Calculated properties

r2SCAN on HSE06 geometries predicts that a vacancy–N defect pair (Va_{Ga}–N_{As}) in zinc-blende gallium arsenide [#216] (charge -2, spin 1/2, about C1 symmetry, nucleus: As with 4 Ga at 2.45 to 2.50 Å, 7.71 Å from the atom with the most spin) has a quadrupole coupling eQVzz/h of ⁷⁵As of 12.7 MHz and a net spin on the atom (in its Voronoi cell) of 0.036 electrons.